When Zn substituting for Mg in Mg3Y3PtPd2 in P31m (1 in 9) is calculated with r2SCAN meta-GGA, the lattice parameter a is 7.360 Å, the cell length c is 4.088 Å, the doped-site bond distance d_avg, averaged over the 12 nearest neighbours is 3.059 Å and the atomic volume change ΔΩ/Ω0 is -1.126 %.